compound & space group & method & Reuss-averaged bulk modulus B$_R$ at 300 K (ML potential) [GPa] \\
\hline
hafnium disilicide & P6$_2$22 & a learned potential, Reuss's bound at 300 K, on a structure that the potential relaxed and DFT didn't & 141.5 \\